First-principles data

Task: estimate the binary-encounter-Bethe (BEB) theory on Hartree-Fock orbitals with an ωB97M-V threshold result for gaseous GaCl(PH3) (name: chloro(phosphine)gallium) (remark: not checked against measurements).
Answer: Maxwellian electron-impact ionization rate coefficient at T_e = 2 eV 4.4e-16 m³/s, Maxwellian electron-impact ionization rate coefficient at T_e = 3 eV 3.3e-15 m³/s, Maxwellian electron-impact ionization rate coefficient at T_e = 5 eV 1.9e-14 m³/s and Maxwellian electron-impact ionization rate coefficient at T_e = 10 eV 9.2e-14 m³/s

Q: What does PBEsol ΔSCF on r²SCAN+rVV10 geometries give for a Ga atom (in C4H10Ga; bonded to 2 C, and to 2 O of the surface) of reacted GaEt3 (split into C4H10Ga (on O) and C2H5 (on Mo)) on Mo(110)-(2×1) with 0.5 ML of O in threefold hollow sites (coverage = 0.89/nm2) (remark: not checked against measurements; other products may be lower)?
A: The core-level Ga 2p3/2 binding-energy shift (relative to Ga bonded to 3 C in gaseous GaEt3, after adding the adsorbate-free surface's work function) is -0.34 eV.

Q: What does a collision-limit estimate on r²SCAN-D4//PBE0-D3(BJ) give for the gas-phase reaction Al(OSiMe3)3 → Al(OSiMe3)2 + OSiMe3 (remark: not checked against measurements)?
A: The log₁₀ of the upper-bound high-pressure-limit rate coefficient in s⁻¹ at 200 °C is -38.5, the log₁₀ of the upper-bound high-pressure-limit rate coefficient in s⁻¹ at 300 °C is -28.1 and the log₁₀ of the upper-bound high-pressure-limit rate coefficient in s⁻¹ at 400 °C is -20.9.

Task: estimate the LAK + Boltzmann transport with a constant mean free path result for Rh2Y [Fd-3m] (r²SCAN geometry) (remark: the same calculation in r2SCAN missed its lab check).
Answer: single-band carrier concentration at 295 K from the absolute value of the mean R_H 2.71 ×10²² cm⁻³ and carrier Hall mobility normalised to a mean free path of 1 nm at 295 K 1.43 cm²/Vs

Q: What does r²SCAN+rVV10 give for the band of the Ge-H stretch of GeH bonded to three Ge (one mode per cell) at the reacting site before the step Ge-H* + SiMe3(NMe2) → Ge-SiMe3* + HNMe2 on H-saturated Ge(100)-2×1 (two H per dimer, one on each Ge) (computational cell 1.3 nm² in area)?
A: The harmonic frequency is 2057 cm^-1, the anharmonic vibrational frequency in the Morse approximation is 1976 cm^-1 and the harmonic frequency with H replaced by D is 1464 cm^-1.

Q: What does r²SCAN give for antipolar o-ZrO2 (Pbca) with Sn substituted at 12.5% of the cation sites (fully relaxed, single Zr28Sn4O64 SQS) (remark: not checked against measurements)?
A: The shortest pseudocubic lattice parameter is 5.041 Å, the middle pseudocubic lattice parameter is 5.093 Å and the length of the longest pseudocubic cell edge is 5.259 Å.

Task: estimate the r²SCAN+rVV10 result for a Br atom (bonded to Hf; accepting an H bond from O; one of 4 alike) of intact adsorbed HfBr4 on OH-covered 4H-SiC (0001) face (one OH per topmost silicon atom) (coverage = 1.02/nm2) (remark: an idealized termination).
Answer: r(Br-Hf) 2.61 Å, accepted H-bond length (H···acceptor, O donor) 2.74 Å and perpendicular height above the outermost heavy atom of the adsorbate-free substrate 2.7 Å

Q: What does ωB97M-V//ωB97X-D3(BJ) give for the unimolecular gas-phase decomposition of the rearranged CoOI monocation to CoO + I⁺ (remark: not checked against measurements; includes a large, rough spin-orbit shift; unsure, as CCSD(T) disagrees)?
A: The ΔE_diss(0 K) is 3.73 eV.

Q: What does HSE06 at r²SCAN's lattice give for a substitutional C impurity at the Si site complexed with a substitutional S impurity at the O site in α-quartz SiO2 (charge +1, C1 symmetry, local vibrational mode: the highest of 2, mainly a stretch of O-C) (remark: its lab check passed, but had no case like this)?
A: The harmonic vibrational frequency is 1559 cm^-1.

Q: What does transition-state theory on optB88-vdW//r²SCAN+rVV10 give for the reaction O-H* + MoO2Cl2 → O-MoO2Cl* + HCl at a full inhibitor layer of aniline (bound by aniline + OH* → C6H6N* + H2O; 2.7 per nm²), less one molecule per cell, on a-MoO3 surface (4.1 OH nm⁻²) representing the native oxide of molybdenum (A = 1.46 nm², P = 10 Pa) (remark: not checked against measurements; a structure isn't fully relaxed; from a constrained structure, not a true saddle; one patch of a glass that a learned potential made; with estimated vibrations)?
A: The activation energy of the reaction from the adsorbed state, from the local Arrhenius slope at 400 °C is 0.94 eV, the log10 of the forward rate constant from the adsorbed state (s⁻¹) at 400 °C is 6.2 and the log10(k_−1/s⁻¹) for the reverse step at 400 °C is 9.2.

Task: estimate the optB88-vdW//r²SCAN+rVV10 result for (cyclopentadienyl)tris(dimethylamido)hafnium adsorbed on a full inhibitor layer of iodoethane (bound by EtI → C2H5* + I*; 1.7 per nm²), less one molecule per cell, on amorphous HfO2 with 6.7 OH/nm² (1.19 nm² of surface per supercell) (remark: not checked against measurements; one patch of a glass that a learned potential made).
Answer: energy of molecular adsorption, with negative values meaning bound -1.55 eV

Q: What does LDA give for Te-alloyed polar Pca2₁ Hf0.5Zr0.5O2 with Te on 12.5% of cation sites (mechanically free, single SQS configuration Hf14Zr14Te4O64, uniform polarization flip, spacer layers turn polar and polar layers turn into spacers) (remark: not checked against measurements)?
A: The ΔE between final and initial polarization states, E_final − E_initial, with dopants kept on their original sites is 6.5 meV per formula unit and the half of the polarisation reversal 2P_s along the c-axis is 47.4 μC cm⁻².

Q: What does PW6B95-D3(BJ)//ωB97X-D3(BJ) give for gas-phase abstraction from SiHCl3 by CH3 to form SiHCl2 and CH3Cl?
A: The 298 K reaction enthalpy is 101.8 kJ/mol.

Q: What does DD-r²SCAN give for a Fe interstitial in Si (net magnetization 3 μB (q = +1), 2 μB (q = 0)) (remark: this level is far from its measurements)?
A: The transition level ε(+/0) measured from the VBM is 0.51 eV and the transition level ε(+/0) measured down from the CBM is 0.64 eV.
In the lab, Si (Fd-3m) shows a defect level above the valence band of 0.4 eV (single crystal, for Fe, interstitial, donor) and a defect level below the conduction band of 0.78873 eV (single crystal, for Fe, donor, neutral interstitial Fe, 0/+, lowest of three series (Fe+ core in ground level), transmission and photothermal ionization).

Q: What does r²SCAN give for an O atom (neighbours Zn at 1.85 Å (which has 3 O), Ga at 1.92 Å (4 O), Zn at 2.14 Å (4 O), In at 2.41 Å (6 O); 1.92 Å from the defect) at an O vacancy (charge +2; the missing O was bonded to 1 Ga and 2 Zn; nearest metals Zn at 2.0 Å, Zn at 2.0 Å, Ga at 2.6 Å, Ga at 2.9 Å and In at 3.7 Å) in non-crystalline InGaZnO4 (remark: such values missed their lab check; a learned potential made the glass; includes a lasting rearrangement of the glass)?
A: The ¹⁷O quadrupolar coupling constant C_Q is -3.87 MHz and the EFG tensor asymmetry is 0.65.

Task: estimate the LAK on r²SCAN geometries result for an O atom (bonded to 2 Ga; 2.92 Å from the defect) at an O vacancy holding one H (charge +1; as H on metal; the missing O was bonded to 3 Ga; nearest metals Ga at 1.9 Å, Ga at 2.2 Å, Ga at 2.3 Å, Ga at 3.3 Å and Ga at 3.7 Å) in non-crystalline Ga2O3 (remark: such values missed their lab check; a learned potential made the glass).
Answer: ¹⁷O quadrupolar coupling constant C_Q -5.12 MHz